Computed values

At the DD-r²SCAN level, a H–C defect pair ($\mathrm{H_{i}}$–$\mathrm{C_{Si}}$) in β-Si$_{3}$N$_{4}$ (P6$_{3}$/m) (N↑ − N↓ equivalent to 1 μB at q = 0 and 0 μB at q = -1, higher-lying local minimum at q = 0) (remark: it has rearranged away from the named sites; one charge is never the lowest (negative U); such values missed their lab check) shows a luminescence band width at 0 K for capture of an electron by the defect with charge 0 of 0.71 eV and a luminescence band width at 0 K for capture of a hole by the defect with charge -1 of 0.67 eV. At the LAK on r²SCAN geometries level, an O atom (bonded to 1 In and 3 Zn; 3.76 Å from the defect) at an O vacancy holding two H (charge +2; as one H on metal and a hydroxyl; the missing O was bonded to 1 Ga and 2 Zn; nearest metals Ga at 1.8 Å, Zn at 1.9 Å, Zn at 2.9 Å, Ga at 3.3 Å and Zn at 3.4 Å) in non-crystalline In–Ga–Zn oxide with [In]:[Ga]:[Zn] = 1:1:4 (remark: such values missed their lab check; a learned potential made the glass) shows an electric quadrupole coupling constant C_Q of the O-17 nucleus of 1.56 MHz. At the r²SCAN ΔSCF on r²SCAN+rVV10 geometries level, an F atom (bonded to 3 Ru of the surface) of adsorbed atomic F on clean Ru(0001) surface (surface concentration Γ = 0.99 nm⁻²) (remark: its lab check passed, but had no case like this) shows a F 1s core-level binding energy (CLBE, Fermi-level reference, aligned to one measured peak) of 683.15 eV. According to r²SCAN+rVV10, the etch step (*Ge)2GeCl2 + H(g) → (*Ge)GeHCl2 + *Ge• (H• breaking the Ge-Ge back bond; once the site has reacted with 1 Cl2) on Ge(100)-(2×1):Cl with one Cl on each dimer atom (surface area of 1.28 nm² per cell) (remark: includes the strain of a crowded layer; its electronic state is in doubt) has a ΔE$_{ZPE}$ for the reaction, from isolated reactants to product of 0.20 eV. At the r²SCAN level, wurtzite-type AlN with magnesium substituted on 8.33% and hafnium on 8.33% of the cation sites ((0001)-oriented film at -2% biaxial strain, single Al$_{40}$Mg$_{4}$Hf$_{4}$N$_{48}$ special quasirandom structure) (remark: the same calculation in r2SCAN+rVV10 missed its lab check) shows an ordinary component of the high-frequency dielectric tensor, E ⊥ c of 4.45 and an ion-clamped dielectric constant parallel to c of 4.72. According to PBEsol on HSE06 geometries, an oxygen divacancy (VO–VO) in ZnO (defect charge +1, electron spin 1/2, point symmetry ~C1) (remark: this charge is never the stable one) has a summed spin population Σρ(O) of 0.37 electrons and a summed spin population Σρ(Zn) of 0.63 electrons. According to r²SCAN, substitutional vanadium on the Ga site in GaN has a Q$_{Bader}$(V), q = +2 of 2.03 e, a Q$_{Bader}$(V), q = +1 of 1.89 e and a Q$_{Bader}$(V), q = 0 of 1.69 e. According to GGA-PBEsol, a vacancy–Cl defect pair (VO–ClO) in monoclinic ZrO$_{2}$ (at the energy minimum of the migration path) (remark: a rival form or path lies close; not checked against measurements) has a relaxation volume in charge state +1 with the Fermi level at the valence band maximum of 0.3 Å^3 and a relaxation volume in charge state +1 with the Fermi level at the conduction band minimum of 1.3 Å^3. At the r²SCAN+rVV10 level, the band of the bend of OH bonded to Si (mixed with the Si-O stretch of OH bonded to Si; the lower in wavenumber of 2 such; one mode per cell) at the reacting site before the step O-H* + HfBr4 → O-HfBr3* + HBr on α-cristobalite SiO$_{2}$(101) with a single-silanol density of 4.9 nm⁻² (in-plane cell area of 1.6 nm²) shows a band composition (share of the assigned motion) of 71 %. According to r²SCAN-D4//ωB97X-D3(BJ), the gas-phase dissociation BMe3(NCMe) → BMe2(NCMe) + CH3 (NCMe: acetonitrile) (remark: not checked against measurements) has a bond cleavage energy at 0 K of 2.25 eV. At the LAK on r²SCAN geometries level, a Zn atom (neighbours O at 1.85, 1.89 and 1.91 Å; nearest metal Ga at 2.89 Å; 4.3 Å from the defect) at an O vacancy (charge +1; the missing O was bonded to 3 Ga; nearest metals Ga at 1.9 Å, Ga at 2.1 Å, Ga at 2.4 Å, Ga at 2.8 Å and Zn at 3.1 Å) in a-GaZnO (Ga:Zn = 2:1) (remark: a learned potential made the glass; this form is never the stable one in HSE06) shows a s-channel spin population in the atom's projector augmented-wave sphere of 0.004 electrons, a p-projected spin density integrated over the atomic PAW sphere of 0.002 electrons and a spin-up minus spin-down d occupation in the atom's PAW sphere of 0.001 electrons. At the r²SCAN level, an O atom (bonded to 2 Ga and 2 Zn; 2.81 Å from the defect) at interstitial H (charge -1; as H on metal; nearest metals Zn at 1.6 Å, In at 2.1 Å, Ga at 2.4 Å, Ga at 3.1 Å and Ga at 3.2 Å) in non-crystalline In–Ga–Zn oxide with [In]:[Ga]:[Zn] = 1:3:2 (remark: such values missed their lab check; a learned potential made the glass; usually not the lowest form at this charge; includes a lasting rearrangement of the glass) shows an electric quadrupole coupling constant C_Q of the O-17 nucleus of -2.91 MHz and an electric-field-gradient (EFG) asymmetry η of 0.66. At the HSE06-D3(BJ)//r²SCAN+rVV10 level, the reaction AsH2C(CH3)3(g) → AsHC(CH3)3* + H* (dissociative adsorption) at the two atoms of one dimer (bare Si and bare Si) on 2×1 reconstruction of the clean Si(001) surface (A = 2.36 nm² per surface cell) (remark: r2SCAN+rVV10 missed its lab check on barriers) shows an activation energy with respect to the adsorbed reactant of 0.62 eV, a ΔE$_{TS}$ with reactants at infinite separation as reference of -1.11 eV and a reverse activation energy of 1.65 eV. At the ωB97M-V//ωB97X-D3(BJ) level, the gas-phase dissociative electron attachment e⁻ + AuMe(C2H4) → Au(C2H4)⁻ (as loosely held pieces) + CH3 (remark: not checked against measurements; unsure, as CCSD(T) disagrees) shows a thermochemical threshold at 0 K of 1.68 eV. According to r²SCAN+rVV10, an unsupported (100) nanosheet comprising 7 cationic layers of antipolar Pbca-HfO$_{2}$ (clean slab, indexed to a 10.0 × 5.2 × 5.0 Å bulk cell) (remark: not checked against measurements) has a layer-averaged bond length for cation layer 1 (layer 1 at the face with the higher vacuum level) of 2.075 Å, a layer-averaged bond length for cation layer 2 (layer 1 at the face with the higher vacuum level) of 2.128 Å, a layer-averaged bond length for cation layer 3 (layer 1 at the face with the higher vacuum level) of 2.134 Å, a layer-averaged bond length for cation layer 4 (layer 1 at the face with the higher vacuum level) of 2.133 Å, a layer-averaged bond length for cation layer 5 (layer 1 at the face with the higher vacuum level) of 2.130 Å and a layer-averaged bond length for cation layer 6 (layer 1 at the face with the higher vacuum level) of 2.137 Å. According to LDA, t-phase ZrO$_{2}$ (P42/nmc) with 6.25% La (cation-site basis) and 1.56% compensating O vacancies (O-site basis) (epitaxially strained to the (111) plane of the polar phase at 0% biaxial strain, in its own lowest-energy orientation, single Zr$_{30}$La$_{2}$O$_{63}$ SQS) (remark: not checked against measurements) has a mean electronic dielectric constant of 5.52.